According to r2SCAN+rVV10, Br8 Li2 Np1 Sr1 (P-1) has a Np local moment of 2.97 Bohr magnetons.
According to r²SCAN, Ba1 Bi1 O6 Te1 (P312) has a Bi local moment of 0.12 Bohr magnetons and an O local moment of 0.11 Bohr magnetons.
At the r2SCAN+rVV10 level, Cr1 Ge1 Na1 Se3 (P2_1/m) shows a Cr local moment of 2.93 Bohr magnetons.
According to r2SCAN+U+rVV10, Br4 K2 V1 (Cmmm) has a V local moment of 2.62 Bohr magnetons.
According to r²SCAN, Ca2 La1 O6 Rh1 (P2_1/c) has a Rh local moment of 0.97 Bohr magnetons.
At the r²SCAN level, Am1 Ca1 O6 Sr2 (P2_1/c) shows an Am local moment of 3.20 Bohr magnetons.
According to r2SCAN+rVV10, Ag1 Br6 Cl2 Pb3 (C2/m) has an Ag local moment of 0.26 Bohr magnetons.
According to r2SCAN+rVV10, Cs2Hg2UTe4 (P2/m) has a U local moment of 2.17 Bohr magnetons.